DFT results

Compound & Symmetry & System & Theory & Remark & Result \\
\hline
monoclinic ordered Rb$_{0.5}$Na$_{0.5}$InBr$_2$ & P2/m, #10 & on the lattice of KNaIn2Br4 & r2SCAN & without LO-TO splitting & ω$_{max}$(Γ) 128 cm⁻¹ \\
monoclinic AuBO$_2$ & C2/c, #15 & - & rVV10 & - & volume per atom 13.4 Å³ per atom \\
monoclinic Ca$_6$S$_5$ & C2/m, #12 & - & PBEsol & - & bulk modulus 52 GPa \\
tetragonal PtAu$_2$ & I4/mmm, #139 & - & r2SCAN & - & a 2.859 Å; lattice constant c 12.26 Å; density ρ 19.52 g cm⁻³; mean distance to the closest neighbouring atom 2.851 Å \\